Calculated properties

sphalerite-type Ga0.75Sc0.25N with B occupying 2.08% of the cation sublattice, zero external stress, random alloy modelled by one Ga35Sc12BN48 SQS by GGA-PBEsol (remark: the same calculation in HSE06 missed its lab check) => computed VBM–CBM gap (counting any defect levels) 2.37 eV